{"compound": "NbMoN", "space_group": "P4/nmm", "system": "(100) surface, 10.8 Å film", "method": "PBEsol", "E_surf [J/m^2]": 3.30}
{"compound": "AsCuGa2Se2", "space_group": "Cmc2_1", "system": "(010) facet, 6.8 Å thick film", "method": "MACE-MPA-0 (machine-learned potential)", "E_surf [J/m^2]": 0.20}
{"compound": "MoPt2Si2Ge", "space_group": "Pmc21", "system": "(110) surface, 9.8 Å film", "method": "r2SCAN", "E_surf [J/m^2]": 1.89}
{"compound": "intermetallic SrPtGa3", "space_group": "I4mm", "system": "(100) facet, 10.9 Å thick film", "method": "PBEsol", "E_surf [J/m^2]": 1.02}
{"compound": "calcium nickel antimonide (CaNiSb2)", "space_group": "P4/nmm", "system": "(100) facet, 8.6 Å thick film", "method": "PBEsol", "E_surf [J/m^2]": 0.73}
{"compound": "intermetallic Hf4Fe", "space_group": "I4/m", "system": "(100) facet, 3.8 Å thick film", "method": "PET-OMat-S (machine-learned potential)", "E_surf [J/m^2]": 1.89}
{"compound": "chromium zirconium tantalum carbide (CrZrTaC3)", "space_group": "Imm2", "system": "(010) facet, 6.7 Å thick film", "method": "WC", "remark": "doubtful: it includes the strain energy of another functional's geometry", "E_surf [J/m^2]": 1.69}
{"compound": "SrPdNiSb2", "space_group": "P4/nmm", "system": "(100) surface, 6.8 Å film", "method": "PBEsol", "E_surf [J/m^2]": 0.86}